First-principles data

Task: estimate the DFT-r2SCAN result for Sn-119 Moessbauer spectrometry of SnTa3S8 in P63mc.
Answer: Sn isomer shift δ (vs. CaSnO3 or SnO2) 3.06 mm/s, electric quadrupole splitting at the tin nucleus 0.25 mm/s, Vzz(Sn) -3.04 ×10²¹ V/m² and EFG asymmetry (Sn) 0.00

Task: estimate the DFT-r2SCAN result for Rh2NiGe in Fmmm.
Answer: imaginary part of the interband dielectric function at 0.5 eV 64, imaginary part of the interband dielectric function at 0.75 eV 50, imaginary part of the interband dielectric function at 1 eV 41, imaginary part of the interband dielectric function at 1.25 eV 37, imaginary part of the interband dielectric function at 1.5 eV 34 and imaginary part of the interband dielectric function at 2 eV 29

Q: What does DFT-r2SCAN give for KSi2N3 in Cmc21?
A: The splitting of the top two valence bands is 0.39 eV.

Q: What does DFT-r2SCAN give for CaScSn in P4/nmm?
A: The Ca-3d N(EF) per eV per Ca atom is 0.086, the Sc-3d N(EF) per eV per Sc atom is 0.31, the Sn-5s N(EF) per eV per Sn atom is 0.00 and the Sn-5p N(EF) per eV per Sn atom is 0.044.